DFT results

rhombohedral Zn$_2$BiBr (R$\bar{3}$m) by MACE-MPA-0 (machine-learned potential) (remark: doubtful: it relaxed to a cell whose proportions differ from the given one's by over 8%) => volume 24.9 Å³/atom
trigonal Co$_5$Cu (P$\bar{3}$m1), +0.8% isotropic strain within the (0001) plane by MEAM (force field) => volume 11.3 Å³/atom
tetragonal YRh$_2$Si$_2$ (I4/mmm), at a pressure of 6 GPa by DFT-PBEsol => volume 15.5 Å³/atom
trigonal InGa$_2$P$_2$As (P3m1), at a pressure of 2 GPa by DFT (r2SCAN) => volume 22.3 Å³/atom